rev-vdW-DF2 gives Ru(cyclo[CH2CHCHCHCHCH])(PhEt) adsorbed on Ru(10-11) (PhEt: ethylbenzene) (remark: this method missed its lab check; an adsorbate's ring lies on the surface, and has nearly left its metal) a formation energy relative to Ru(s), CH<sub>4</sub>(g) and H<sub>2</sub>(g) of 9.90 eV.
r²SCAN+rVV10//rev-vdW-DF2 predicts that H* on Cl-precovered, Ni/Si-terminated NiSi(111) (6.9 Cl/nm²) (1.16 nm² cell) (remark: the same calculation in rev-vdW-DF2 missed its lab check on clean surfaces; the layer rearranges into a higher form than its reference, and a lower one may exist) has a formation energy referenced to gas-phase H<sub>2</sub> of -0.07 eV and a coverage-induced change in adsorption energy from the clean surface (positive if weaker) of 0.67 eV.
rev-vdW-DF2 predicts that adsorbed Al(CH<sub>3</sub>)<sub>3</sub>Cl on Al-terminated Ni<sub>2</sub>Al<sub>3</sub>(10-11) (remark: this method missed its lab check; some starts fell apart, so it may be short-lived) has a formation energy taking Al(s), CH<sub>4</sub>(g), HCl(g) and H<sub>2</sub>(g) as the reference states of -0.91 eV.
HSE predicts that C interstitial near the amorphous HfO<sub>2</sub>/amorphous InGaZn<sub>4</sub>O<sub>7</sub> interface (4.3 Å into the amorphous HfO2 from interface 1, bonded to 3 O at charge +4, bonded to 1 Hf + 2 O at charge +2, Fermi level at the VBM of amorphous InGaZn4O7, against graphite) (remark: one site in one model; not converged with the cell's size; not checked against measurements) has an E<sub>form</sub>(q = +2) of -2.84 eV.
r²SCAN predicts that interstitial O near the interface of orthorhombic HfO2(100) on amorphous SiO2 (0.1 Å into the orthorhombic HfO2 from interface 1, bonded to 4 Hf at charge +1, bonded to 3 Hf at charge -2, Fermi level at the VBM of orthorhombic HfO2, against O2 molecules) (remark: one site in one model; the defect moves or rebonds away from this site; not checked against measurements) has an E<sub>form</sub>(q = +1) of 0.13 eV and an E<sub>form</sub>(q = 0) of 0.95 eV.
RPBE//rev-vdW-DF2 gives CH2CH adsorbed on Al/Ru-terminated RuAl(110) (remark: the same calculation in rev-vdW-DF2 missed its lab check; some starts fell apart, so it may be short-lived) a formation energy relative to CH<sub>4</sub>(g) and H<sub>2</sub>(g) of 2.19 eV.
r²SCAN+rVV10//rev-vdW-DF2 gives SiH<sub>2</sub>CH<sub>3</sub> on Co/Si-terminated CoSi(100) with 6.8 preadsorbed CH<sub>3</sub> per nm² (1.17 nm² cell) (remark: the same calculation in rev-vdW-DF2 missed its lab check on clean surfaces; the layer rearranges into a higher form than its reference, and a lower one may exist; the slab's lower magnetic state isn't used) a ΔE<sub>form</sub> with CH<sub>4</sub>, SiH<sub>4</sub> and H<sub>2</sub> gases as the energy reference of -0.31 eV and a coverage-induced change in adsorption energy from the clean surface (positive if weaker) of 0.93 eV.
rev-vdW-DF2 gives Al(CH3CH(CH2)CH3)F adsorbed on Al-terminated D023-ZrAl3(110) (remark: this method missed its lab check) a formation energy taking Al(s), CH<sub>4</sub>(g), HF(g) and H<sub>2</sub>(g) as the reference states of -0.14 eV.
HSE gives V_As near the Al<sub>2</sub>O<sub>3</sub>/As-terminated In<sub>0.5</sub>Ga<sub>0.5</sub>As(001) interface (6.8 Å into the In0.5Ga0.5As from interface 1, the upper As-terminated (001) face of In0.5Ga0.5As against Al2O3, at a site bonded to 2 Ga + 2 In, Fermi level at the VBM of In0.5Ga0.5As, against grey As) (remark: one site in one model; includes a wider rearrangement of the stack; not checked against measurements) an E<sub>form</sub>(q = -2) of 4.64 eV.
r²SCAN+rVV10//rev-vdW-DF2 predicts that CH<sub>2</sub>CH<sub>2</sub>OH on Mo(110) at an initial Cp coverage of 2.3 nm⁻² (1.75 nm² cell) (remark: the same calculation in rev-vdW-DF2 missed its lab check on clean surfaces) has a ΔE<sub>form</sub> with CH<sub>4</sub>, H<sub>2</sub>O and H<sub>2</sub> gases as the energy reference of 1.28 eV.
r²SCAN+rVV10//rev-vdW-DF2 gives COOH/Rh(211) with 1.7 EtCp nm⁻² preadsorbed (1.78 nm² cell) (remark: the same calculation in rev-vdW-DF2 missed its lab check on clean surfaces; the slab's lower magnetic state isn't used) a ΔE<sub>form</sub> with H<sub>2</sub>O, CH<sub>4</sub> and H<sub>2</sub> gases as the energy reference of 0.91 eV.
r²SCAN predicts that H interstitial near the amorphous Y<sub>2</sub>O<sub>3</sub>/amorphous SiO<sub>2</sub> interface (3.8 Å into the amorphous Y2O3 from interface 1, bonded to 1 O at charge +2, bonded to 3 Y at charge -1, Fermi level at the VBM of amorphous Y2O3, against H2 molecules) (remark: one site in one model; not checked against measurements) has an E<sub>form</sub>(q = +1) of -2.49 eV.
HSE gives an O vacancy near the interface of orthorhombic HfO<sub>2</sub>(100) on amorphous Al<sub>2</sub>O<sub>3</sub> (3.9 Å into the amorphous Al2O3 from interface 2, at a site bonded to 3 Al, Fermi level at the VBM of orthorhombic HfO2, against O2 molecules) (remark: one site in one model; not checked against measurements) an E<sub>form</sub>(q = +1) of 2.91 eV and an E<sub>form</sub>(q = 0) of 6.38 eV.
r²SCAN gives near-interface V_Si in a SiO<sub>2</sub>/Si<sub>0.75</sub>Ge<sub>0.25</sub>(001) stack (Si<sub>0.75</sub>Ge<sub>0.25</sub> strained to Si) (3.5 Å into the Si0.75Ge0.25 from interface 1, at a site bonded to 1 Ge + 3 Si, Fermi level at the VBM of Si0.75Ge0.25, against Si) (remark: one site in one model; a nearby site is lower; a lower state of another sort isn't counted; not checked against measurements) an E<sub>form</sub>(q = +1) of 4.23 eV and an E<sub>form</sub>(q = -2) of 4.56 eV.
HSE06+D3(BJ) gives V_W in the near-interface region of amorphous HfO<sub>2</sub> on a WSe<sub>2</sub> monolayer (3.2 Å into the monolayer WSe2 from interface 1, at a site bonded to 6 Se, Fermi level at the VBM of monolayer WSe2, against bcc W) (remark: one site in one model; the defect moves or rebonds away from this site; a hybrid's energy for a metal is a doubtful reference; not checked against measurements) an E<sub>form</sub>(q = +2) of 4.63 eV.
rev-vdW-DF2 gives the CHCCHCHCO/Ir(100) adsorption system (remark: this method missed its lab check) a ΔE<sub>form</sub> with CH<sub>4</sub>, H<sub>2</sub>O and H<sub>2</sub> gases as the energy reference of 4.09 eV.
optB88-vdW//rev-vdW-DF2 gives SiH<sub>3</sub>* on Si-terminated NbSi<sub>2</sub>(10-12) precovered by CH<sub>3</sub>* at 7.8 nm⁻² (1.53 nm² cell) (remark: the same calculation in rev-vdW-DF2 missed its lab check on clean surfaces; the surface itself rearranges; the layer rearranges into a higher form than its reference, and a lower one may exist; may include a further rebuilding of the surface) a formation energy relative to SiH<sub>4</sub>(g) and H<sub>2</sub>(g) of -0.23 eV and a coverage-induced change in adsorption energy from the clean surface (positive if weaker) of 0.62 eV.
RPBE//rev-vdW-DF2 gives Hf(cyclo[CCHCHCHCH])(NH)Cl adsorbed on Hf/N-terminated HfN(100) (remark: the same calculation in rev-vdW-DF2 missed its lab check) an energy of formation from Hf(s), CH<sub>4</sub>(g), HCl(g), NH<sub>3</sub>(g) and H<sub>2</sub>(g) of 2.45 eV.
HSE gives F on O's site in amorphous Ga-Zn oxide (Ga:Zn = 2:1) (at an O site originally bonded to Ga at 1.84 Å, Ga at 1.88 Å, Zn at 1.96 Å, Fermi level at the conduction band minimum, against ½F2 and ½O2) (remark: a learned potential made the glass; not checked against measurements; one site in one model; includes a lasting rearrangement of the glass) an E<sub>form</sub>, charge state +1 of -0.45 eV.
r²SCAN gives the oxygen vacancy near the interface between Al<sub>2</sub>O<sub>3</sub> and In-terminated InP(001) (0.1 Å into the amorphous Al2O3 from interface 1, the upper cation-terminated (001) face of InP against Al2O3, at a site bonded to 1 Al + 2 In, Fermi level at the VBM of InP, against O2 molecules) (remark: one site in one model; includes a wider rearrangement of the stack; a charge may be bound only by the small cell; not checked against measurements) an E<sub>form</sub>(q = -1) of 6.01 eV.
optB88-vdW//rev-vdW-DF2 predicts that Cu(P(CH3)3)Cp adsorbed on Al-terminated θ-CuAl2(001) precovered with 6.6 CH3 per nm² (1.83 nm² cell) (remark: the same calculation in rev-vdW-DF2 missed its lab check on clean surfaces) has a formation energy (against Cu(P(CH3)3)Cp(g)) of -0.88 eV.
RPBE//rev-vdW-DF2 predicts that SiH<sub>2</sub>Cl on Si-terminated tetragonal MoSi<sub>2</sub>(112) with 6.5 preadsorbed Br atoms per nm² (1.24 nm² cell) (remark: the same calculation in rev-vdW-DF2 missed its lab check on clean surfaces; the surface itself rearranges; the layer rearranges into a higher form than its reference, and a lower one may exist; the layer has a lower arrangement that the search missed) has a ΔE<sub>form</sub> with SiH<sub>4</sub>, HCl and H<sub>2</sub> gases as the energy reference of 0.40 eV.
r²SCAN predicts that interstitial H near the interface of Si4O5N2 on Si(001) (1.3 Å into the Si from interface 1, bonded to 1 N at charge +1, bonded to 1 Si at charge -1, Fermi level at the VBM of Si, against H2 molecules) (remark: one site in one model; its rebonding leaves an atom further out short of a bond; not checked against measurements) has an E<sub>form</sub>(q = 0) of 1.20 eV.
r²SCAN gives an In vacancy near the interface of pseudomorphic In<sub>0.5</sub>Ga<sub>0.5</sub>As on InP(001) (6.7 Å into the InP from interface 1, at a site bonded to 4 P, Fermi level at the VBM of In0.5Ga0.5As, against tetragonal In) (remark: one site in one model; not checked against measurements) an E<sub>form</sub>(q = -2) of 4.46 eV and an E<sub>form</sub>(q = -3) of 4.74 eV.